Calculated properties

transition-state theory on RPBE//r2SCAN+rVV10 predicts that the reaction O-H* + AlMe3 → O-AlMe2* + CH4 (first ligand exchange) on Ge(100)-(2×1), with one OH and one H on each dimer, and every OH on the same side of the row (1.28 nm² cell) (remark: r2SCAN+rVV10 missed its lab check on barriers) has a log10(rate/s⁻¹) per free site from the gas at 1 Torr, 300 °C of -2.4, a log10(rate/s⁻¹) per free site from the gas at 1 Torr, 400 °C of -2.0, a log10 of the rate coefficient in s⁻¹ for crossing the barrier out of the adsorbed state at 100 °C of 7.0, a log10 of the rate coefficient in s⁻¹ for crossing the barrier out of the adsorbed state at 200 °C of 8.3, a log10 of the rate coefficient in s⁻¹ for crossing the barrier out of the adsorbed state at 300 °C of 9.1 and a log10 of the rate coefficient in s⁻¹ for crossing the barrier out of the adsorbed state at 400 °C of 9.7.
transition-state theory on RPBE//r2SCAN+rVV10 gives the reaction Sb(CH3)3(g) → Sb(CH3)2* + CH3* (dissociative adsorption) at two atoms of one trimer (bare As and bare As) on (111)B-oriented InAs with a clean 2×2 surface (cell cross-section 1.92 nm² parallel to the surface) (remark: r2SCAN+rVV10 missed its lab check on barriers) a log10(rate/s⁻¹) per free site from the gas at 1 Torr, 400 °C of -17.2, a log10(rate/s⁻¹) per free site from the gas at 1 Torr, 550 °C of -13.3 and a log10(rate/s⁻¹) per free site from the gas at 1 Torr, 700 °C of -10.6.
transition-state theory on HSE06-D3(BJ)//r2SCAN+rVV10 predicts that the reaction GeH3SiH3(g) → GeH3* + SiH3* (dissociative adsorption) at neighbouring atoms of two dimers in one row (bare Si and bare Si) on Si(001)-(2×1) with all other surface sites capped by H (cell cross-section 2.36 nm² parallel to the surface) (remark: r2SCAN+rVV10 missed its lab check on barriers) has a log10(rate/s⁻¹) per free site from the gas at 1 Torr, 400 °C of 3.8, a log10(rate/s⁻¹) per free site from the gas at 1 Torr, 600 °C of 3.2, a log10(rate/s⁻¹) per free site from the gas at 1 Torr, 800 °C of 2.9, a log10(rate/s⁻¹) per free site from the gas at 1 Torr, 1000 °C of 2.7, a log10 of the rate coefficient in s⁻¹ for crossing the barrier out of the adsorbed state at 400 °C of 10.6 and a log10 of the rate coefficient in s⁻¹ for crossing the barrier out of the adsorbed state at 600 °C of 11.0.
transition-state theory on ωB97M-V//r2SCAN+rVV10 gives the ligand transfer F* + SiHCl(CH3)2 → Cl* + SiHF(CH3)2, which hands Cl to a top Al atom (originally bonded to 5 F) on α-AlF3(11-20) (1.39 nm² cell) (remark: r2SCAN+rVV10 missed its lab check on barriers; a lower path may exist; the products lie above the transition state) a log10(rate/s⁻¹) per free site, from the gas at 1 Torr and 150 °C of 2.3, a log10(rate/s⁻¹) per free site, from the gas at 1 Torr and 250 °C of 1.9, a log10(rate/s⁻¹) per free site, from the gas at 1 Torr and 350 °C of 1.6, a log10 of the unimolecular rate constant in s⁻¹ at 150 °C, adsorbed state to transition state of 3.7, a log10 of the unimolecular rate constant in s⁻¹ at 250 °C, adsorbed state to transition state of 5.4 and a log10 of the unimolecular rate constant in s⁻¹ at 350 °C, adsorbed state to transition state of 6.5.
transition-state theory on r2SCAN+rVV10 predicts that the reaction N-H* + SiCl4 → N-SiCl3* + HCl (first ligand exchange) on TiN(111), with a full layer of NH in the places of the next N (0.93 nm² cell) (remark: this method missed its lab check on barriers; a higher saddle may lie on the way) has a log10(rate/s⁻¹) per free site from the gas at 1 Torr, 100 °C of -9.0, a log10(rate/s⁻¹) per free site from the gas at 1 Torr, 200 °C of -6.9, a log10(rate/s⁻¹) per free site from the gas at 1 Torr, 300 °C of -5.5, a log10(rate/s⁻¹) per free site from the gas at 1 Torr, 400 °C of -4.5, a log10 of the rate coefficient in s⁻¹ for crossing the barrier out of the adsorbed state at 100 °C of -2.8 and a log10 of the rate coefficient in s⁻¹ for crossing the barrier out of the adsorbed state at 200 °C of 0.2.
transition-state theory on HSE06-D3(BJ)//r2SCAN+rVV10 with a ωB97M-V cluster correction gives the etch step (*N)3SiF + HF(g) → (*N)2SiF2 + *NH (HF breaking the Si-N back bond) on β-Si3N4(10-10) with 4.5 NH2 and 4.5 NH per nm² (1.32 nm² cell) (remark: r2SCAN+rVV10 missed its lab check on barriers; a higher saddle may lie on the way) a log10(r/s⁻¹) for barrier crossing per vacant site from the gas at 1 Torr and 250 °C of -8.0, a log10(r/s⁻¹) for barrier crossing per vacant site from the gas at 1 Torr and 600 °C of -3.7, a common logarithm of the rate coefficient in s⁻¹ for crossing the barrier from the adsorbed state at 25 °C of -20.9, a common logarithm of the rate coefficient in s⁻¹ for crossing the barrier from the adsorbed state at 250 °C of -6.6 and a common logarithm of the rate coefficient in s⁻¹ for crossing the barrier from the adsorbed state at 600 °C of 1.1.
transition-state theory on RPBE//r2SCAN+rVV10 gives the etch step CF4(g) → CF3 (on 2 Ru) + F (on 1 Al and 1 Ru) (CF4 breaking its C-F bond) on bare RuAl(110) (1.00 nm² cell) (remark: not checked against measurements; its electronic state is in doubt; r2SCAN+rVV10's magnetism here may be an artefact) a log10(rate/s⁻¹) per free site, from the gas at 1 Torr and 25 °C of -25.2, a log10(rate/s⁻¹) per free site, from the gas at 1 Torr and 250 °C of -12.7 and a log10(rate/s⁻¹) per free site, from the gas at 1 Torr and 600 °C of -5.7.
transition-state theory on ωB97M-V//r2SCAN+rVV10 predicts that the ligand transfer F* + Si(CH3)4 → CH3* + SiF(CH3)3, which hands CH3 to a top Y atom (originally bonded to 8 F) on YF3(010) (simulation cell with a 1.66 nm² cross-section parallel to the surface) (remark: r2SCAN+rVV10 missed its lab check on barriers) has a log10(rate/s⁻¹) per free site, from the gas at 1 Torr and 150 °C of -22.1, a log10(rate/s⁻¹) per free site, from the gas at 1 Torr and 250 °C of -17.8, a log10(rate/s⁻¹) per free site, from the gas at 1 Torr and 350 °C of -14.8, a log10 of the unimolecular rate constant in s⁻¹ at 150 °C, adsorbed state to transition state of -15.6, a log10 of the unimolecular rate constant in s⁻¹ at 250 °C, adsorbed state to transition state of -10.5 and a log10 of the unimolecular rate constant in s⁻¹ at 350 °C, adsorbed state to transition state of -7.0.
transition-state theory on rev-vdW-DF2//r2SCAN+rVV10 gives the reaction H(g) + Cl* → HCl(g) (abstraction by a radical) at a surface Si atom on 4H-polytype SiC(0001) otherwise covered by H (neighbouring Si atom carrying H, lateral cell area 0.98 nm²) (remark: r2SCAN+rVV10 missed its lab check on barriers) a log10(rate/s⁻¹) per free site from the gas at 1 Torr, 1100 °C of 4.5, a log10(rate/s⁻¹) per free site from the gas at 1 Torr, 1350 °C of 4.7 and a log10(rate/s⁻¹) per free site from the gas at 1 Torr, 1600 °C of 4.9.
transition-state theory on HSE06-D3(BJ)//r2SCAN+rVV10 predicts that the reaction ZnEt2 → ZnEt* + Et* (dissociative adsorption) on monolayer h-BN (calculated in a cell of 1.35 square nanometers) (remark: r2SCAN+rVV10 missed its lab check on barriers) has a log10(r/s⁻¹) per free site from the gas at 1 Torr and 100 °C of -13.3, a log10(r/s⁻¹) per free site from the gas at 1 Torr and 200 °C of -10.5, a log10(r/s⁻¹) per free site from the gas at 1 Torr and 300 °C of -8.7, a log10(r/s⁻¹) per free site from the gas at 1 Torr and 400 °C of -7.3, a common logarithm of the rate coefficient in s⁻¹ for reaction from the adsorbed state at T = 100 °C of -7.8 and a common logarithm of the rate coefficient in s⁻¹ for reaction from the adsorbed state at T = 200 °C of -3.7.
transition-state theory on rev-vdW-DF2//r2SCAN+rVV10 predicts that the ligand transfer Cl* + Hacac → acac* + HCl, which hands acac to a top La atom (originally bonded to 8 Cl) on LaCl3(10-10) (simulation cell with a 1.96 nm² cross-section parallel to the surface) (remark: r2SCAN+rVV10 missed its lab check on barriers; a lower path may exist; the products lie above the transition state) has a log10(rate/s⁻¹) per free site, from the gas at 1 Torr and 250 °C of 4.4, a log10(rate/s⁻¹) per free site, from the gas at 1 Torr and 350 °C of 3.8, a log10 of the unimolecular rate constant in s⁻¹ at 150 °C, adsorbed state to transition state of 5.5, a log10 of the unimolecular rate constant in s⁻¹ at 250 °C, adsorbed state to transition state of 7.0 and a log10 of the unimolecular rate constant in s⁻¹ at 350 °C, adsorbed state to transition state of 8.0.
transition-state theory on r2SCAN+rVV10 gives the ligand transfer F* + B(CH3)3 → CH3* + BF(CH3)2, which hands CH3 to a top Hf atom (originally bonded to 6 F) on amorphous-phase HfF4 (simulation cell with a 1.39 nm² cross-section parallel to the surface) (remark: this method missed its lab check on barriers; a lower path may exist; one site of one small amorphous model; the products lie above the transition state) a log10(rate/s⁻¹) per free site, from the gas at 1 Torr and 150 °C of -3.2, a log10(rate/s⁻¹) per free site, from the gas at 1 Torr and 250 °C of -2.8, a log10(rate/s⁻¹) per free site, from the gas at 1 Torr and 350 °C of -2.4, a log10 of the unimolecular rate constant in s⁻¹ at 150 °C, adsorbed state to transition state of 4.2, a log10 of the unimolecular rate constant in s⁻¹ at 250 °C, adsorbed state to transition state of 5.5 and a log10 of the unimolecular rate constant in s⁻¹ at 350 °C, adsorbed state to transition state of 6.3.
transition-state theory on ωB97M-V//r2SCAN+rVV10 with a CCSD(T) cluster correction gives the etch step (*O)2SiF2 + CF3(g) → (*O)SiF2(CF3) + *O• (CF3• breaking the Si-O back bond, from the Si side) on α-quartz SiO2(0001) with 9.7 F per nm² (1.44 nm² cell) (remark: this method missed its lab check on barriers; semilocal DFT tends to lower or remove radicals' barriers) a log10(rate/s⁻¹) per free site, from the gas at 1 Torr and 25 °C of -48.6, a log10(rate/s⁻¹) per free site, from the gas at 1 Torr and 250 °C of -27.1, a log10(rate/s⁻¹) per free site, from the gas at 1 Torr and 600 °C of -15.5 and a log10 of the unimolecular rate constant in s⁻¹ at 25 °C, adsorbed state to transition state of -40.3.
transition-state theory on r2SCAN+rVV10 predicts that the reaction SiH4(g) → SiH3* + H* (dissociative adsorption) at two atoms of one trimer (bare As and bare As) on (111)B-oriented GaAs with a clean 2×2 surface (cell cross-section 1.66 nm² parallel to the surface) (remark: this method missed its lab check on barriers; a lower path may exist) has a log10(rate/s⁻¹) per free site from the gas at 1 Torr, 400 °C of -9.7, a log10(rate/s⁻¹) per free site from the gas at 1 Torr, 550 °C of -7.3, a log10(rate/s⁻¹) per free site from the gas at 1 Torr, 700 °C of -5.6 and a log10 of the rate coefficient in s⁻¹ for crossing the barrier out of the adsorbed state at 400 °C of -2.6.
transition-state theory on HSE06-D3(BJ)//r2SCAN+rVV10 gives the reaction Zn(CH3)2(g) → ZnCH3* + CH3* (dissociative adsorption; ZnCH3 goes to the Sb atom and CH3 to the In atom) at two bonded surface atoms (bare In and bare Sb) on bare InSb(110) (cell cross-section 1.80 nm² parallel to the surface) (remark: r2SCAN+rVV10 missed its lab check on barriers; a lower path may exist) a log10(rate/s⁻¹) per free site from the gas at 1 Torr, 300 °C of 3.6, a log10(rate/s⁻¹) per free site from the gas at 1 Torr, 400 °C of 3.4, a log10(rate/s⁻¹) per free site from the gas at 1 Torr, 500 °C of 3.2, a log10 of the rate coefficient in s⁻¹ for crossing the barrier out of the adsorbed state at 300 °C of 7.4, a log10 of the rate coefficient in s⁻¹ for crossing the barrier out of the adsorbed state at 400 °C of 8.2 and a log10 of the rate coefficient in s⁻¹ for crossing the barrier out of the adsorbed state at 500 °C of 8.8.
transition-state theory on ωB97M-V//r2SCAN+rVV10 with a CCSD(T) cluster correction predicts that the reaction SiH4(g) + Cl* → SiH3* + HCl(g) (exchange with a surface group; the two bonds swap partners) at a surface Sn atom next to Ge on Ge(001)-(2×1):Cl (cell cross-section 2.56 nm² parallel to the surface) (remark: not checked against measurements) has a log10(rate/s⁻¹) per free site from the gas at 1 Torr, 300 °C of -11.2, a log10(rate/s⁻¹) per free site from the gas at 1 Torr, 400 °C of -9.0, a log10(rate/s⁻¹) per free site from the gas at 1 Torr, 500 °C of -7.4 and a log10 of the rate coefficient in s⁻¹ for crossing the barrier out of the adsorbed state at 300 °C of -3.3.
transition-state theory on HSE06-D3(BJ)//r2SCAN+rVV10 predicts that the reaction O-Sn(OMe)3* + H2O → O-Sn(OH)(OMe)2* + MeOH (co-reactant's ligand exchange; following O-H* + Sn(OMe)4 → O-Sn(OMe)3* + MeOH; the grafted Sn is bonded to two O of the surface) on OH-covered bixbyite In2O3(111), bridging OH site density 3.4 per nm² (cell cross-section 1.78 nm² parallel to the surface) (remark: r2SCAN+rVV10 missed its lab check on barriers; the barrier may be largely the molecule's release from another site; the products lie above the transition state) has a log10(rate/s⁻¹) per free site from the gas at 1 Torr, 300 °C of 2.8, a log10(rate/s⁻¹) per free site from the gas at 1 Torr, 400 °C of 2.6, a log10 of the rate coefficient in s⁻¹ for crossing the barrier out of the adsorbed state at 100 °C of -0.9, a log10 of the rate coefficient in s⁻¹ for crossing the barrier out of the adsorbed state at 200 °C of 1.9, a log10 of the rate coefficient in s⁻¹ for crossing the barrier out of the adsorbed state at 300 °C of 3.7 and a log10 of the rate coefficient in s⁻¹ for crossing the barrier out of the adsorbed state at 400 °C of 4.9.
transition-state theory on rev-vdW-DF2//r2SCAN+rVV10 predicts that the ligand transfer F* + HCOOH → HCOO* + HF, which hands HCOO to a top La atom (originally bonded to 9 F) on LaF3(0001) (simulation cell with a 1.33 nm² cross-section parallel to the surface) (remark: r2SCAN+rVV10 missed its lab check on barriers; a lower path may exist; the products lie above the transition state; the saddle may be that of another motion) has a log10(rate/s⁻¹) per free site, from the gas at 1 Torr and 150 °C of 4.5, a log10(rate/s⁻¹) per free site, from the gas at 1 Torr and 250 °C of 3.8, a log10(rate/s⁻¹) per free site, from the gas at 1 Torr and 350 °C of 3.3, a log10 of the unimolecular rate constant in s⁻¹ at 150 °C, adsorbed state to transition state of 6.4, a log10 of the unimolecular rate constant in s⁻¹ at 250 °C, adsorbed state to transition state of 7.5 and a log10 of the unimolecular rate constant in s⁻¹ at 350 °C, adsorbed state to transition state of 8.2.
transition-state theory on RPBE//r2SCAN+rVV10 gives the etch step O2(g) → 2 O (each on 2 C) (O2 breaking its O-O bond) on free sheet of graphene (simulation cell with a 1.30 nm² cross-section parallel to the surface) (remark: not checked against measurements; a lower path may exist) a log10(rate/s⁻¹) per free site, from the gas at 1 Torr and 25 °C of -60.0, a log10(rate/s⁻¹) per free site, from the gas at 1 Torr and 250 °C of -33.6 and a log10(rate/s⁻¹) per free site, from the gas at 1 Torr and 600 °C of -19.3.
transition-state theory on RPBE//r2SCAN+rVV10 predicts that the reaction H2(g) + CH3* → H* + CH4(g) (exchange with a surface group; the molecule's H atom bonds to the surface group's C atom, and the rest of the molecule stays on the surface) at a surface In atom on InN (10-10) surface, otherwise clean (neighbouring N atom carrying H, lateral cell area 1.61 nm²) (remark: not checked against measurements) has a log10(rate/s⁻¹) per free site from the gas at 1 Torr, 400 °C of -6.1, a log10(rate/s⁻¹) per free site from the gas at 1 Torr, 550 °C of -4.4 and a log10(rate/s⁻¹) per free site from the gas at 1 Torr, 700 °C of -3.2.
transition-state theory on HSE06-D3(BJ)//r2SCAN+rVV10 gives the ligand transfer F* + SiCl3(CH3) → Cl* + SiFCl2(CH3), which hands Cl to a top Al atom (originally bonded to 4 F and 2 O) on amorphous AlOF (1.39 nm² cell) (remark: r2SCAN+rVV10 missed its lab check on barriers; one site of one small amorphous model; the barrier may be largely the molecule's release from another site; the starting site has a lower form) a log10(rate/s⁻¹) per free site, from the gas at 1 Torr and 150 °C of -5.4, a log10(rate/s⁻¹) per free site, from the gas at 1 Torr and 250 °C of -4.3, a log10(rate/s⁻¹) per free site, from the gas at 1 Torr and 350 °C of -3.5, a log10 of the unimolecular rate constant in s⁻¹ at 150 °C, adsorbed state to transition state of -1.8, a log10 of the unimolecular rate constant in s⁻¹ at 250 °C, adsorbed state to transition state of 0.9 and a log10 of the unimolecular rate constant in s⁻¹ at 350 °C, adsorbed state to transition state of 2.7.
transition-state theory on rev-vdW-DF2//r2SCAN+rVV10 predicts that the ligand transfer F* + Ga(CH3)3 → CH3* + GaF(CH3)2, which hands CH3 to a top Zr atom (originally bonded to 6 F) on β-ZrF4 (100) surface (simulation cell with a 1.54 nm² cross-section parallel to the surface) (remark: r2SCAN+rVV10 missed its lab check on barriers; a higher saddle may lie on the way; a lower path may exist; the products lie above the transition state) has a log10(rate/s⁻¹) per free site, from the gas at 1 Torr and 150 °C of 3.3, a log10(rate/s⁻¹) per free site, from the gas at 1 Torr and 250 °C of 2.4, a log10(rate/s⁻¹) per free site, from the gas at 1 Torr and 350 °C of 1.8, a log10 of the unimolecular rate constant in s⁻¹ at 150 °C, adsorbed state to transition state of 10.3, a log10 of the unimolecular rate constant in s⁻¹ at 250 °C, adsorbed state to transition state of 10.7 and a log10 of the unimolecular rate constant in s⁻¹ at 350 °C, adsorbed state to transition state of 10.9.
transition-state theory on RPBE//r2SCAN+rVV10 gives the etch step NF3(g) → F (on 2 Zr) + NF2 (near the surface, with no covalent bond to it) (NF3 breaking its N-F bond) on uncovered monoclinic ZrO2 (001) (simulation cell with a 1.07 nm² cross-section parallel to the surface) (remark: not checked against measurements; the surface is metastable, as it has a lower form) a log10(rate/s⁻¹) per free site, from the gas at 1 Torr and 25 °C of -6.1, a log10(rate/s⁻¹) per free site, from the gas at 1 Torr and 250 °C of -2.6 and a log10(rate/s⁻¹) per free site, from the gas at 1 Torr and 600 °C of -0.5.
transition-state theory on HSE06-D3(BJ)//r2SCAN+rVV10 predicts that the ligand transfer O* + POCl3 → O-POCl2* + Cl*, which hands Cl to a top Mo atom (originally bonded to 6 O) on clean α-MoO3(010) (simulation cell with a 1.29 nm² cross-section parallel to the surface) (remark: not checked against measurements; the slab may be too thin) has a log10(rate/s⁻¹) per free site, from the gas at 1 Torr and 150 °C of -22.2, a log10(rate/s⁻¹) per free site, from the gas at 1 Torr and 250 °C of -17.9, a log10(rate/s⁻¹) per free site, from the gas at 1 Torr and 350 °C of -14.9, a log10 of the unimolecular rate constant in s⁻¹ at 150 °C, adsorbed state to transition state of -16.2, a log10 of the unimolecular rate constant in s⁻¹ at 250 °C, adsorbed state to transition state of -10.8 and a log10 of the unimolecular rate constant in s⁻¹ at 350 °C, adsorbed state to transition state of -7.2.